First-principles data

LaNiSi2 (R-3m) / r2SCAN / K0 116 GPa
Ti6Co5Rh (Immm) / r2SCAN (remark: metallic, and in good metals electrons carry most of the heat) / K/G 1.98 / longitudinal speed of sound 6.36 km/s / shear sound velocity 3.49 km/s / average elastic wave velocity vm 3.89 km/s / Debye temperature TD 485 K / amorphous limit of the lattice thermal conductivity 1.3 W m⁻¹ K⁻¹
MgNi4CoO8 (P-1) / r²SCAN+U / average QTAIM atomic volume of Mg 4.5 Å³ / average QTAIM atomic volume of Ni 8.2 Å³ / average QTAIM atomic volume of Co 6.6 Å³ / average QTAIM atomic volume of O 11.9 Å³
Gd2Cl5 (P2_1/m) / r²SCAN+rVV10 / magnetic ordering (Curie) temperature 49 K / magnetic transition temperature from mean-field theory (MFT) 232 K / paramagnetic Curie temperature θp 232 K / bandwidth of spin-wave excitations 30 meV
C28H28P6 (P-1) / r²SCAN+rVV10 / Bader partial charge averaged over C sites -0.19 e / Bader partial charge averaged over H sites 0.05 e / Bader partial charge averaged over P sites 0.67 e
Sr2CaPt4Ge3 (P-4m2) / r2SCAN / real part of the dielectric function at 633 nm -4.5 / Im(ε) at 633 nm 8.1
HgCdGe2O6 (C2/c) / r2SCAN / V/N 13.8 Å³/atom
CaCu3In2 (Cmcm) / r2SCAN / ρλ along the worst axis 18.1 ×10⁻¹⁶ Ω m²
PtSbSe (P3m1) / r2SCAN / DOS at the Fermi level 0.40 per eV per atom
SbSe2 (C2/m) / r²SCAN+rVV10 / elastic constant C44 14.3 GPa / elastic constant C55 14.0 GPa / elastic constant C66 11.4 GPa / elastic constant C15 9.7 GPa / elastic constant C25 2.4 GPa / elastic constant C35 11.0 GPa
Sr2CdCl6 (P21/c) / r²SCAN+rVV10 shifted to the HSE06 gap / refractive index extrapolated to infinite wavelength 1.78 / ε_inf 3.16 / n at 589 nm 1.80 / double refraction at long wavelengths 0.018 / Δn(589 nm) 0.019 / Abbe's number 44
Sr2Bi4Sb (Fmmm) / r²SCAN+rVV10 / PDOS(EF) of strontium 4d orbitals per eV per atom of Sr 0.26 / PDOS(EF) of bismuth 6s orbitals per eV per atom of Bi 0.037 / PDOS(EF) of bismuth 6p orbitals per eV per atom of Bi 0.54 / PDOS(EF) of antimony 5s orbitals per eV per atom of Sb 0.057 / PDOS(EF) of antimony 5p orbitals per eV per atom of Sb 0.66
C15H15F3O (P2_1) / r²SCAN+rVV10 / average QTAIM atomic volume of C 9.8 Å³ / average QTAIM atomic volume of H 6.6 Å³ / average QTAIM atomic volume of O 14.3 Å³ / average QTAIM atomic volume of F 15.4 Å³
Ti4NbTe8 (C2/m) / r²SCAN+rVV10 / V/N 26.1 Å³/atom
CsNaHgS2 (Cmme) / r²SCAN+rVV10 / modulus of rigidity (G) 10.2 GPa / Young's modulus E 26.1 GPa / Poisson ratio 0.28 / density ρ 4.73 g/cc / bulk modulus B 19.7 GPa / elastic anisotropy (universal index) 0.36
MoCrP2 (Imm2) / r2SCAN / minimum Cr–P interatomic distance 2.39 Å / minimum Mo–P interatomic distance 2.43 Å
C13H17NO4 (P-1) / HSE06 / theoretical energy gap 5.33 eV
Fe2Pd3Pt3 (Pmmm) / r2SCAN / first-neighbor distance r(Pd–Pd) 2.72 Å / minimum Fe–Pt interatomic distance 2.73 Å / minimum Pd–Pt interatomic distance 2.73 Å
Mn2CrVSe6 (R3) / r2SCAN / modulus of rigidity (G) 33.5 GPa / Young's modulus E 87.8 GPa / Poisson ratio 0.31 / density ρ 5.55 g/cc / bulk modulus B 77.2 GPa / elastic anisotropy (universal index) 0.19
Cu2MgSiSe4 (I-42m) / r2SCAN / K/G 2.53 / longitudinal speed of sound 4.65 km/s / shear sound velocity 2.37 km/s / average elastic wave velocity vm 2.65 km/s / Debye temperature TD 282 K / amorphous limit of the lattice thermal conductivity 0.67 W m⁻¹ K⁻¹
Sc2Ir5GaSi2 (P4/mbm) / r2SCAN (remark: metallic, and in good metals electrons carry most of the heat) / K/G 2.14 / longitudinal speed of sound 5.27 km/s / shear sound velocity 2.83 km/s / average elastic wave velocity vm 3.16 km/s / Debye temperature TD 381 K / amorphous limit of the lattice thermal conductivity 1.0 W m⁻¹ K⁻¹
Ba3Au2Sn4 (C2/m) / r2SCAN / ωp 2.18 eV / Fermi-surface rms average of vF 3.39 ×10⁵ m/s / λ × ρ0 38.6 ×10⁻¹⁶ Ω m² / lowest plasma frequency ωp 1.25 eV / largest principal plasma frequency 2.85 eV / ρλ product along the best axis 24.0 ×10⁻¹⁶ Ω m²
Ni2Pt6Ge (C2/m) / r2SCAN / theoretical energy gap 0.00 eV
Cu2WTe4 (P-42m) / r²SCAN+rVV10 / ab-plane hole mass 0.42 m_0 / m*h,∥c 4.8 m_0